Computed values

antiperovskite MgCo3C was studied in PBEsol, where its calculated density equals 6.83 g cm⁻³, its decomposition energy (negative if stable) equals -106 meV/atom and its density of states at the Fermi level equals 0.54 per eV per atom.
Within r²SCAN, Ga4Ge3 (C2/m) is found to have a calculated density of 5.59 g cm⁻³, a decomposition energy (negative if stable) of 57 meV/atom, a cohesive energy per atom of 3.23 eV per atom and a density of states at the Fermi level of 0.18 per eV per atom.
SnOS (#62) was studied in r²SCAN+rVV10, where its volume equals 18.7 Å³ per atom.
CuCoB2O5 (#2) was studied in r²SCAN+U, where its formation energy equals -1.93 eV per atom.